First-principles data

crystal & system & functional & result \\
\hline
second TS of Si-N bond scission by the OH⁻ ion in aqueous solution (SiF3-N(SiH3)2 cluster model of silicon nitride) & 4 further explicit waters, etchant at 1 mol/L, associative path; at this point: 2 H transfers & B3LYP-D4/C-PCM & Si(central)–N(leaving) bond length 1.730 Å; absolute value of the imaginary frequency 441 cm-1 \\
fourth transition state in the aqueous cleavage of the Si-N bond of Si(CH3)(NH2)2-NHSiH3 (a cluster model of SiCN) by two HF & 3 further explicit waters, etchant at 1 mol/L, its parts already together, associative path; at this point: H transfer & B3LYP-D4/C-PCM & Si(central)–N(leaving) bond length 1.923 Å; absolute value of the imaginary frequency 953 cm-1 \\
first intermediate in the aqueous cleavage of the Si-N bond of Si(SiH3)2(NH2)-NHSiH3 (a cluster model of silicon-rich nitride) by water (helped by H3PO4) & 3 further explicit waters, etchant at 1 mol/L, associative path; at this point: adduct & B3LYP-D4/C-PCM & Si(central)–N(leaving) bond length 1.758 Å; d(Si–O) of the new bond 1.847 Å; new bond–leaving group bond angle 95 ° \\
second transition state in the aqueous cleavage of the Si-N bond of SiCl(OH)2-NHSiH3 (a cluster model of nitride with leftover Cl) by two HF & 3 further explicit waters, etchant at 1 mol/L, its parts already together, associative path; at this point: H transfer & B3LYP-D4/C-PCM & Si(central)–N(leaving) bond length 1.791 Å; absolute value of the imaginary frequency 952 cm-1 \\
second transition state in the aqueous cleavage of the Si-N bond of Si(NH2)2-NH in the ring Si(NH2)2NH(SiH2NH)3 (a cluster model of silicon nitride) by acid hydrolysis with H3O⁺ & 3 further explicit waters, etchant at 1 mol/L, associative path; at this point: H transfer & B3LYP-D4/C-PCM & Si(central)–N(leaving) bond length 1.745 Å; absolute value of the imaginary frequency 478 cm-1 \\
first reaction intermediate formed when the OH⁻ ion cleaves the Si-N bond of SiF3-NHSi(CH3)3 (a model cluster for SiCN) in aqueous solution & 3 further explicit waters, etchant at 1 mol/L, associative path; at this point: adduct & B3LYP-D4/C-PCM & Si(central)–N(leaving) bond length 1.729 Å; d(Si–O) of the new bond 1.687 Å; new bond–leaving group bond angle 124 ° \\
an intermediate of the gas-phase reaction Hf(N(CH3)2)3Cp + cyclo[NHSiH2NHSiH2] → Hf(NHSiH2NHSiH2N(CH3)2)(N(CH3)2)2Cp & singlet, with both the old and the new bonds, off the path; second reactant: a molecular model of a silazane ring of two Si; surface modeled: silicon nitride & ωB97X-D3(BJ) & d(Si–N) for the bond formed by the reaction 1.95 Å; Si-N Mayer bond order (bond formed by the reaction) 0.63 \\
first transition state in the aqueous cleavage of the Si-N bond of Si(OH)F2-NHSiH3 (a cluster model of silicon nitride) by HO2⁻ (keeping its O-O bond) & 3 further explicit waters, etchant at 1 mol/L, associative path; at this point: Si-O forms & B3LYP-D4/C-PCM & Si(central)–N(leaving) bond length 1.686 Å; absolute value of the imaginary frequency 47 cm-1; incipient Si–O bond length 2.903 Å; angle between the forming bond and the leaving-group bond 73 ° \\
the third intermediate in the aqueous cleavage of the Si-N bond of Si(OSiH3)2(NH2)-NHSiH3 (a cluster model of silicon oxynitride) by H2F3⁻ & 3 further explicit waters, etchant at 1 mol/L, associative path; at this point: adduct & B3LYP-D4/C-PCM & Si(central)–N(leaving) bond length 1.975 Å \\
transition state 1 of Si-N bond cleavage in Si(OH)2F-NHSiH3, modelling silicon nitride, by HF with H3PO4 in water & 3 further explicit waters, etchant at 1 mol/L, its parts already together, associative path; at this point: Si-O forms & B3LYP-D4/C-PCM & Si(central)–N(leaving) bond length 1.835 Å; absolute value of the imaginary frequency 73 cm-1; incipient Si–O bond length 2.416 Å; angle between the forming bond and the leaving-group bond 72 ° \\
third transition state in the aqueous cleavage of the Si-N bond of SiF3-NHSi(OH)3 (a cluster model of silicon nitride) by F⁻ & 3 further explicit waters, etchant at 1 mol/L, associative path; at this point: 2 H transfers & B3LYP-D4/C-PCM & Si(central)–N(leaving) bond length 1.888 Å; absolute value of the imaginary frequency 1058 cm-1 \\
intermediate in the aqueous cleavage of the Si-N bond of Si(OPO(OH)2)(OH)2-NHSiH3 (a cluster model of nitride in phosphoric acid) by H3PO4 with H3O⁺ & 3 further explicit waters, etchant at 1 mol/L, its parts already together, associative path; at this point: adduct & B3LYP-D4/C-PCM & Si(central)–N(leaving) bond length 1.973 Å \\